When one Mo atom on free-standing pristine monolayer h-BN, at 4% biaxial tension is calculated with r2SCAN+rVV10 (remark: not checked against measurements; assumes that the spin changes freely), the barrier to pass through the sheet from where it lands is 4.67 eV.

We ran r2SCAN with semicore states on the 24 Zn atoms in amorphous InGaZnO$_{4}$ with a low mass density of 5.53 g cm⁻³ (pristine, quenched model 5) (remark: such values missed their lab check; a learned potential made the glass) and found that its mean size of the quadrupole coupling C_Q of ⁶⁷Zn (over all) is 25.7 MHz, its mean size of the quadrupole coupling C_Q of ⁶⁷Zn (over the 16 bonded to 4 O) is 24.3 MHz and its mean size of the quadrupole coupling C_Q of ⁶⁷Zn (over the 6 bonded to 5 O) is 23.2 MHz.

When the reaction Ru(dmpd)2* + O* → Ru(CH3C(CH2)CHC(CH2)CH2)(dmpd)* + OH* on Ru(10-15) (dmpd: 2,4-dimethylpentadienyl) is calculated with harmonic transition-state theory on rev-vdW-DF2 (remark: this method missed its lab check on barriers; a much lower path may exist), the log10 of the forward rate constant in s⁻¹ (200 °C, per site at unit coverages) is -8.8, the log10 of the forward rate constant in s⁻¹ (300 °C, per site at unit coverages) is -5.0, the log10 of the forward rate constant in s⁻¹ (400 °C, per site at unit coverages) is -2.3 and the log10 of the backward rate constant in s⁻¹ (300 °C, per site at unit coverages) is -14.7.

We ran PBE0-D3(BJ)//ωB97X-D3(BJ) on the gas-phase dissociative ionization e⁻ + IrCp(PMe3) → IrCp + PMe3⁺ + 2 e⁻ (remark: not checked against measurements) and found that its thermochemical threshold energy at 0 K is 10.58 eV.

When the band of the umbrella of CH3 bonded to Si (2 modes per cell) at the reacting site after the step O-H* + SiMe2(NMe2)2 → O-SiMe2(NMe2)* + HNMe2 on hydroxylated α-Al$_{2}$O$_{3}$(0001) surface with 15.3 bridging OH groups per nm² (in-plane cell area of 1.4 nm²) is calculated with r2SCAN+rVV10 (remark: such values missed their lab check in r2SCAN+rVV10; the product may have lower forms), the harmonic wavenumber (intensity-weighted mean) is 1247 cm-1 and the harmonic wavenumber with D in place of H is 995 cm-1.

We ran DFT (r2SCAN) on polar orthorhombic (Pca21) Hf0.5Zr0.5O2 with La on 3.12% of the cation sites and Ta on 3.12% of the cation sites (stress-free, one quasi-random Hf15Zr15LaTaO64 cell, uniform polarization reversal through the tetragonal structure) (remark: not checked against measurements) and found that its switching barrier is 66.9 meV per formula unit, its energy of the reversed state relative to the start, with the dopants left in place is -3.0 meV per formula unit and its spontaneous polarization (half the charge switched along c) is 50.7 μC/cm².

When D019 MoIr$_{3}$ (monocrystalline with (0001) top facet, current flow in the plane of that facet and normal to [11$\bar{2}$0], zero surface specularity) is calculated with r2SCAN + a Boltzmann size-effect model (remark: not checked against measurements; its bulk resistivity comes from a calculation that missed its lab check), the thin-film resistivity at 295 K (5 nm thick) is 20.8 μΩ cm, the thin-film resistivity at 295 K (10 nm thick) is 18.0 μΩ cm and the thin-film resistivity at 295 K (20 nm thick) is 16.5 μΩ cm.

We ran r2SCAN + Boltzmann transport with a constant mean free path on YPdTl [P$\bar{6}$2m] (r2SCAN-optimized geometry) (remark: not checked against measurements) and found that its transverse orbital magnetoresistance Δρ/ρ (averaged over three axes, with field times mean free path at 100 T nm) is 3.2 %, its transverse orbital magnetoresistance Δρ/ρ (averaged over three axes, with field times mean free path at 1000 T nm) is 66 %, its longitudinal orbital magnetoresistance Δρ/ρ (averaged over three axes, with field times mean free path at 100 T nm) is 1.2 % and its longitudinal orbital magnetoresistance Δρ/ρ (averaged over three axes, with field times mean free path at 1000 T nm) is 19 %.

When a 5-layer stack of MoS2 in AbA CaC BcB AbA BaB stacking (stacking listed bottom to top, anions in uppercase) is calculated with HSE06-D3(BJ) on r2SCAN+rVV10 geometries (remark: not checked against measurements), the electrostatic potential step (vacuum above minus below) is 153.7 mV and the out-of-plane 2D polarization (positive upward) is 1.361 pC/m.

We ran optB88-vdW//rev-vdW-DF2 on the fragmentation of adsorbed CH$_{3}$OH into CH$_{3}$ and OH adspecies on Si-terminated CoSi$_{2}$(111) (remark: not checked against measurements) and found that its reaction energy (each species adsorbed separately) is -1.25 eV.

We ran RPBE//rev-vdW-DF2 on the reaction Ti(CH3)2Cp2* → Ti(cyclo[CCHCHCHCH])(CH3)2(Cp)* + H* on Al-terminated Al3Ti(110) (remark: it probably has a faster way to split; the reactant is unbound in this method, so this means little) and found that its activation barrier from the adsorbed reactant is 1.63 eV.

When the reaction P=O + H2O → P(OH)-OH of one molecule with one P=O bond in PSG with a 1:8 P:Si atomic ratio (modeled as Si$_{32}$P$_{4}$O$_{74}$) (at one 1.45 Å bond picked for a low transition state and for a low product, with the attacked P bonded to 4 O, and the double bond's O to 1 P) is calculated with r2SCAN on r2SCAN+rVV10 geometries (remark: the same calculation in r2SCAN+rVV10 missed its lab check on reaction energies; the glass is a bond-switching model), the reaction energy (from the free gas and the empty glass, negative if favourable) is 0.09 eV.